Simulation summary

| Crystal | Space group | System | Functional | Remark | Result |
|---|---|---|---|---|---|
| β-InSe | - | Zr substitutional on In (Zr_In), substituted fraction x = 1/16 | DD-RSH-CAM | - | calculated gap between filled and empty levels 0.000 eV |
| monoclinic NiIr2Si2 | C2/m | - | WC | - | density of states within about 0.4 eV of the Fermi level 0.457 states/eV per atom |
| tetragonal YAu2Ga2 | I4/mmm | (1 0 0)-oriented surface, 6.0 Å slab | rMS-RPBEl | - | density of states within about 0.2 eV of the Fermi level 0.660 states/eV per atom |
| tetragonal Pt5Cu | P4/mmm | (1 1 0)-oriented surface, 5.8 Å slab | vdW-DF3-opt2 | doubtful | density of states within about 0.2 eV of the Fermi level 1.597 states/eV per atom |
| orthorhombic TaNb5Mo6 | Immm | (0 0 1)-oriented surface, 6.8 Å slab | PBEsol | - | density of states within about 0.2 eV of the Fermi level 1.165 states/eV per atom |
| monoclinic ordered Cs0.5K1.5LiSb | Pm | - | PBEsol | - | hole mass (harmonic mean over directions) 1.740 m_e; energy of mixing from K2LiSb and Cs2LiSb in the Cmcm structure 9.643 meV/atom |
| IrB2 | Pmmn | (100) surface, 7.8 Å film | PBEsol | - | density of states within about 0.2 eV of the Fermi level 0.232 states/eV per atom |
| hexagonal BaAg2Al | P6_3/mmc | (10-10)-oriented surface, 7.9 Å slab | HSE06 | doubtful: it includes the strain energy of another functional's geometry | surface energy 0.81 J/m² |